DFT (PBEsol) run on Cr3Al4 [I4/mmm, No. 139], -2.4% biaxial (001) strain at constant perpendicular cell length finished: elastic strain energy = 18.46 meV atom⁻¹, mean in-plane stress σ∥ (positive = tensile) = -9.675 GPa
WC run on Fe2CrCSn [P4/mmm, No. 123] (remark: doubtful: it includes the strain energy of another functional's geometry) finished: formation energy = 0.02 eV atom⁻¹
MACE-MPA-0 (machine-learned potential) run on ScSbLa2O6 [R3, No. 146] finished: bulk modulus B = 86 GPa
HSE06+D3 run on C5H5N3Te [P-1, No. 2] finished: ρ_calc = 2.218 g/cm^3, mean nearest-neighbour distance = 1.207 Å, cell parameter a = 6.360 Å, lattice constant b = 6.654 Å, c-axis lattice parameter = 8.493 Å, Te-site bond distance averaged over the first neighbor shell = 2.044 Å